{"compound": "β-Si3N4(0001) slab capped with 6.0 NH2/nm² and 6.0 NH/nm²", "system": "etch step (*N)2Si(OH)2 + HF(g) → (*N)SiF(OH)2 + *NH (HF breaking the Si-N back bond; once the site has reacted with 1 H2O; the site also has a dative bond to *NH2), 1.50 nm² surface cell", "method": "RPBE//r2SCAN+rVV10", "remark": "not checked against measurements; includes the relief of any strain from the step before; other bonds change too", "product energy relative to the separated reactants [eV]": -1.91}
{"compound": "monoclinic ZrO2", "space_group": "P2_1/c", "system": "scandium substitutional on zirconium, spin-polarized, total moment 2 μB at charge state +1 and 1 μB at charge state 0, not the lowest-energy structure but a metastable one at charge state 0", "method": "DD-r2SCAN + one-dimensional multiphonon theory with HSE06 coupling", "remark": "the same atoms are lower as another defect; the carrier changes its orbital on the way; the host also self-traps holes; from an extrapolated curve; such values missed their lab check badly, and real capture can be far faster", "σ_p (direct multiphonon, 300 K, q = 0) [cm²]": 6.3e-15}
{"compound": "wurtzite ZnS doped with 41.7% Cd on the cation sites", "system": "cell and ions relaxed to zero stress, one Zn28Cd20S48 SQS cell, single ferroelectric domain", "method": "r2SCAN+rVV10", "remark": "not checked against measurements", "piezoelectric coefficient d33 [pm/V]": 5.1, "piezoelectric coefficient d31 [pm/V]": -2.9, "piezoelectric coefficient d15 [pm/V]": -8.5, "piezoelectric strain coefficient d33,f of a laterally clamped film, along c [pm/V]": 2.84}
{"compound": "bare Cu2O(111)", "system": "C atom (bonded to 3 H and O) of intact adsorbed MeOH, coverage 0.81 per nm²", "method": "HSE06 ΔSCF on r2SCAN+rVV10 geometries", "remark": "its lab check passed, but had no case like this; another termination may be more stable; the surface is metastable, as it has a lower form; includes a rearrangement of the slab; less sure, as electrons probably drifted into a level that the hole pulls down", "binding energy E_b of the carbon 1s level with respect to the vacuum level of the surface without adsorbates (calibrated to one measured line) [eV]": 292.13}
{"compound": "zincblende GaAs", "space_group": "F-43m", "system": "defect pair of a boron substitutional on gallium and a gallium antisite on the arsenic site, lowest-energy configuration for each charge state", "method": "DFT (r2SCAN)", "remark": "the spin is unsure", "lowest eigenvalue of the elastic dipole tensor in charge state 0 (positive for lattice expansion) [eV]": -13.4, "middle principal value of the elastic dipole tensor P_ij at q = 0 (positive = expands the crystal) [eV]": -4.8, "maximum eigenvalue of the elastic dipole tensor P_ij for q = 0 (positive = expansive) [eV]": -2.5}
{"compound": "ordered Hf0.5Zr0.5O2", "space_group": "Pc", "system": "defect pair of a fluorine substitutional on oxygen and a fluorine substitutional on oxygen, polar orthorhombic phase, Hf and Zr in alternate (001) planes, charge -1, spin 1/2, on the O site with 1 Hf and 2 Zr at a mean 2.11 Å and the O site with 1 Hf and 2 Zr at a mean 2.11 Å, about C1 symmetry, nucleus: Hf with 7 O at 2.04 to 2.23 Å, 3.5 Å from the atom with the most spin", "method": "hybrid DFT (HSE06)", "remark": "hardly checked against measurements for such a metal; this charge is never the stable one; the isotropic part lacks core polarization", "¹⁷⁷Hf isotropic hyperfine parameter a_iso [MHz]": -10.3, "¹⁷⁷Hf anisotropic hyperfine parameter b (A∥ = a + 2b) [MHz]": 2.33}
{"compound": "gas-phase dissociative electron attachment e⁻ + Co(vtms)(CO)(NO) → Co(CO)(NO)⁻ + SiMe3(vinyl)", "system": "vtms: vinyltrimethylsilane", "method": "B2GP-PLYP-D3(BJ)//ωB97X-D3(BJ)", "remark": "not checked against measurements", "thermochemical threshold at 0 K [eV]": 0.17}
{"compound": "slab model of the monoclinic HfO2 (001) surface (P21/c, free-standing, 6 cation layers)", "system": "2×1 cell, bare faces, 2 scandium in place of hafnium and 1 oxygen vacancy per 53 Å² cell, dopants in the first cation layer from the surface", "method": "r2SCAN on r2SCAN+rVV10 geometries", "remark": "not checked against measurements", "scandium dissolution energy (bixbyite Sc2O3 in, monoclinic HfO2 out) [eV per Sc]": -0.128, "doping-induced shift of the dopant-side vacuum level relative to the far-side vacuum level [eV]": -0.26}
{"compound": "reaction Ru(CH2CHCH2)2(cod)* + O* → Ru(CH2CHCH2)2* + cyclo[CH(O)CH2CH2CHCHCH2CH2CH]* on Ru(0001) precovered with 7.5 O per nm²", "system": "1.59 nm² cell, cod: 1,5-cyclooctadiene", "method": "rev-vdW-DF2", "remark": "this method missed its lab check on clean surfaces' barriers; only an estimate, as no saddle converged", "E_a relative to separately adsorbed reactants [eV]": 3.72}
{"compound": "N diffusion along the Σ13 (431)[-111] symmetric tilt grain boundary in bcc Mo", "method": "RPBE", "remark": "the same calculation in r2SCAN missed its lab check", "E_seg relative to the most stable bulk Mo site (negative = bound) [eV]": -1.52}
{"compound": "amorphous Ga-Zn oxide (Ga:Zn = 5:1)", "system": "O atom (bonded to 2 Ga and 1 Zn at 1.81 to 2.02 Å), defect-free, quenched sample 4", "method": "DFT (r2SCAN)", "remark": "such values missed their lab check; a learned potential made the glass", "¹⁷O QCC (C_Q) [MHz]": 5.30, "η_Q": 0.44}
{"compound": "α-quartz SiO2(0001) with 9.7 geminal silanols per nm²", "system": "etch step (*O)SiF3 + HF(g) + iPrOH(g) → *OH + CH3(CH(CH3)(OH))(g) + SiF4(g) (HF breaking the last Si-O back bond, with iPrOH as the proton's relay; once the site has reacted with 1 HF), 1.44 nm² cell", "method": "ωB97M-V//r2SCAN+rVV10", "remark": "r2SCAN+rVV10 missed its lab check on barriers", "energy barrier from the adsorbed state [eV]": 1.16, "relative energy of the transition state, with the separated reactants as zero [eV]": -0.18, "reverse reaction barrier with the products still adsorbed [eV]": 0.65, "max_(i<j) (E_j − E_i) along the reaction path, including desorption [eV]": 1.17}
{"compound": "Mo substituting for Al at the Σ3 (111)[1-10] symmetric tilt grain boundary in CsCl-type IrAl", "system": "one solute atom per 0.62 nm²", "method": "RPBE", "remark": "not checked against measurements; the fracture surfaces are metastable", "Rice-Wang strengthening energy per solute atom (positive = strengthening, negative = embrittling), solute left at its as-cleaved site [eV]": 1.36}
{"compound": "[In(C2H3O2)3(H2O)3] in water", "system": "octahedral, singlet, ligand bound by 3 carboxyl O; ligand, in any protonation state: acetate", "method": "ωB97M-V/SMD//B3LYP-D4 with 12 explicit outer waters", "Σq_IAO(outer H2O) [e]": -0.02}
{"compound": "amorphous SiO2 with one OH group per six Si atoms (Si36O75H6 model)", "system": "reaction Si-OH + H2S → Si-SH + H2O of one molecule with one Si-OH bond, for cleavage of one typical Si–O bond of length 1.61 Å, Si center bound to 4 O, departing O bound to 1 H and 1 Si, Si–O–H angle 120°", "method": "rev-vdW-DF2 on r2SCAN+rVV10 geometries", "remark": "the same calculation in r2SCAN+rVV10 missed its lab check on reaction energies; the glass is a bond-switching model", "net reaction energy (zero at infinitely separated molecule and glass, byproduct evolved as free gas, exothermic negative) [eV]": 0.64}
{"compound": "slab model of the monoclinic HfO2 (011) surface (P21/c, free-standing, 8 cation layers)", "system": "adsorbate: O as peroxide, atoms added per face per cell: 3, cell area: 37 Å²", "method": "r2SCAN+rVV10", "remark": "not checked against measurements", "mean bond length of peroxo O with 3 cation neighbors at the surface [Å]": 2.25, "mean net atomic charge (Bader) of peroxo O with 3 cation nearest neighbours at the surface [e]": -0.78}
{"compound": "zincblende GaSb", "system": "silver in an interstitial position, μ_i = μ_i(pure element) for every species", "method": "hybrid DFT (HSE06)", "remark": "an unsure finite-size correction; a lower state may be missing; not checked against measurements", "defect formation energy with E_F halfway between the VBM and CBM [eV]": 1.43, "defect charge state q (E_F at midgap) [e]": 1, "E_f(q = +1, E_F = E_VBM) [eV]": 0.99}
{"compound": "cubic Cu", "space_group": "Fm-3m", "system": "Ge randomly substituted for Cu, N_defects/N_sites = 5.8/100", "method": "DFT (PBEsol)", "typical d_NN(Ge–Ge) [Å]": 3.33, "typical distance d(Ge–Cu) to the closest Cu atom [Å]": 2.51, "typical d_NN(Cu–Cu) [Å]": 2.51}
{"compound": "Ga-doped tetragonal (P42/nmc) Hf0.5Zr0.5O2 with Ga on 12.5% of cation sites and compensating vacancies on 3.12% of O sites", "system": "polar-phase (111) in-plane lattice, ε_∥ = +2%, this phase in its lowest-energy epitaxial orientation, single quasirandom Hf14Zr14Ga4O62 supercell", "method": "DFT (PBEsol)", "remark": "the same calculation in r2SCAN+rVV10 missed its lab check; the polar phase is strongly distorted; the tetragonal cell is distorted, and is tetragonal only on average", "total energy relative to the ferroelectric orthorhombic (Pca2_1) film [meV per formula unit]": -26.6}
{"compound": "N on O's site in amorphous In-Ga oxide (In:Ga = 1:5)", "system": "Fermi level at the conduction band minimum, against ½N2 and ½O2", "method": "hybrid DFT (HSE06)", "remark": "a learned potential made the glass; not checked against measurements, and a related check on crystals missed", "formation energy spread (1σ) over sites at charge +1 [eV]": 0.57, "formation energy spread (1σ) over sites at charge -1 [eV]": 0.41}
{"compound": "alpha-Al2O3", "space_group": "R-3c", "system": "carbon substitutional on oxygen", "method": "hybrid DFT (HSE06)", "remark": "the carriers may be the host's own; a charge may not be stable; a further charge may be stable", "maximum stable charge state [e]": 6}
{"compound": "hexagonal MoC", "space_group": "P-6m2", "system": "bismuth diffusion by exchange with a vacancy, occupying the C lattice site, associated with a missing C atom", "method": "RPBE on r2SCAN geometries", "remark": "not checked against measurements; activation energies built on it missed their lab check", "migration barrier within the (001) plane [eV]": 3.53, "upper bound on the migration barrier for three-dimensional diffusion [eV]": 4.45, "E_saddle,max (solute hops) − E_min (solute–vacancy pair) [eV]": 3.53}
{"compound": "a shorted capacitor of polar (Pca21) ZrO2 (001) on Ti-ended TiN(111) and under Mo(110)", "system": "8 cation planes thick, rock-salt TiN and bcc Mo strained to fit the film, abrupt single-domain model, polarization counted from cubic fluorite, polarized away from the top interface", "method": "r2SCAN+rVV10", "remark": "not checked against measurements", "out-of-plane strain at the film center relative to bulk with the same in-plane lattice parameters [%]": 0.3, "bulk-averaged out-of-plane polar cation–anion offset Δz_bulk [Å]": 0.29}
{"compound": "AlH3Cl* → AlH2Cl* + H* step on Al-terminated D0₂₃-ZrAl3(110)", "method": "optB88-vdW//rev-vdW-DF2", "remark": "the same calculation in rev-vdW-DF2 missed its lab check", "activation energy from the adsorbed reactant [eV]": 0.07}
{"compound": "tetragonal HfSiO4", "space_group": "I4_1/amd", "system": "vanadium substitutional on hafnium, lowest-energy configuration for each charge state", "method": "DFT (r2SCAN)", "remark": "not checked against measurements", "relaxation volume at charge -2, Fermi level at the top of the valence band [Å3]": 5.2, "ΔV_rel (q = -2, E_F = E_C) [Å3]": -2.7}
{"compound": "amorphous In-Zn oxide (In:Zn = 5:1)", "system": "O atom (bonded to 2 In and 2 Zn; 3.76 Å from the defect) at interstitial H (charge -1; as a hydroxyl; nearest metals Zn at 2.4 Å, In at 2.6 Å, In at 2.6 Å, In at 2.7 Å and In at 2.9 Å)", "method": "HSE06 on r2SCAN geometries", "remark": "such values missed their lab check; a learned potential made the glass; metals trap two of the electrons, and in HSE06 such forms are almost never as stable as charge +1; includes a lasting rearrangement of the glass", "¹⁷O QCC (C_Q) [MHz]": 2.72}
{"compound": "NH3* → NH2* + H* on Cp-precovered Ir(211) (1.6 Cp/nm²)", "system": "surface cell area 1.82 nm²", "method": "harmonic transition-state theory on RPBE//rev-vdW-DF2", "log10 of the rate constant of the forward reaction in s⁻¹ at 200 °C": 4.0, "log10 of the rate constant of the forward reaction in s⁻¹ at 300 °C": 5.5, "log10 of the rate constant of the forward reaction in s⁻¹ at 400 °C": 6.6, "lg(k_rev/s⁻¹) at 300 °C, site-normalised, unit coverages": 0.0}
{"compound": "cubic Y2O3", "system": "zinc substitutional on yttrium, charge 0, spin 1/2, on the Y site with 6 O at a mean 2.28 Å, about C1 symmetry, nucleus: Y with 6 O at 2.25 to 2.29 Å, 2.26 Å from the atom with the most spin", "method": "r2SCAN on HSE06 geometries", "remark": "a lower, rearranged state exists; the isotropic part lacks core polarization", "⁸⁹Y Fermi contact coupling a_iso [MHz]": 8.35, "anisotropic ⁸⁹Y hyperfine parameter b (A∥ = a + 2b) [MHz]": 0.13}
{"compound": "amorphous indium gallium zinc oxide with an atomic ratio of In:Ga:Zn = 5:1:3", "system": "O atom (neighbours In at 2.06 Å (which has 4 O), In at 2.21 Å (6 O), In at 2.24 Å (5 O), In at 2.25 Å (6 O); 2.52 Å from the defect) at an O vacancy (charge +2; the missing O was bonded to 3 In and 1 Zn; nearest metals Zn at 2.2 Å, In at 2.4 Å, In at 2.5 Å, In at 2.6 Å and In at 3.0 Å), broadened by 1 eV, energy scale aligned to the experimental peak of ZnO", "method": "LAK with a full core hole on r2SCAN geometries", "remark": "not checked against measurements; a learned potential made the glass", "maximum cross-section σ_max of the 1st of 4 O K-edge absorption peaks [Mb]": 0.92, "maximum cross-section σ_max of O K-edge absorption peak 2 of 4 [Mb]": 0.88, "oxygen K-edge X-ray absorption cross section at peak 3 of 4 [Mb]": 0.56, "maximum cross-section of the 4th of 4 peaks in the O K-edge absorption spectrum [Mb]": 0.46}
{"compound": "second transition state in the aqueous cleavage of the Si-O bond of SiH(CH3)2-OSiH3 (a cluster model of a silylated oxide or low-k film) by acid hydrolysis with H3O⁺", "system": "3 further explicit waters, etchant at 1 mol/L, associative path; at this point: Si-O breaks", "method": "ωB97M-V/SMD//B3LYP-D4", "Wiberg bond order between the central Si and the leaving O": 0.19, "partial charge on the central Si from IAO population analysis [e]": 1.36, "net atomic charge of the leaving O from IAO population analysis [e]": -0.87}
{"compound": "Fe_In near the a-HfO2/a-In3GaZn2O8 interface", "system": "0.7 Å deep in the a-In3GaZn2O8 layer measured from interface 2, bonded to 6 O", "method": "TASK", "remark": "one site in one model; includes a wider rearrangement of the stack; not converged with the cell's size", "disproportionation energy U_eff for 2 D^q → D^(q+1) + D^(q−1), q = +1 [eV]": 1.14}
{"compound": "amorphous HfO2 capacitor with Ti3AlC(001) electrodes", "system": "O atom (bonded to 1 Ti at 2.01 Å and 2 Hf at 2.02 to 2.16 Å; 2.8 Å from the defect's centre; 2.2 Å into the amorphous HfO2 from the electrode's outer plane) at C on O's site (0.4 Å outside the electrode's outer plane) in a stack", "method": "LAK ΔSCF on r2SCAN geometries", "remark": "atoms' shifts narrowly missed their lab check; one small model of the interface; includes a wider rearrangement of the stack; atoms move off their sites; the stack's own moments are left out; the shift's zero is unsure by a few tenths of an eV", "O 1s BE shift (reference: mean peak position in defect-free amorphous HfO2, 3–5.5 Å from the metal) [eV]": -0.59}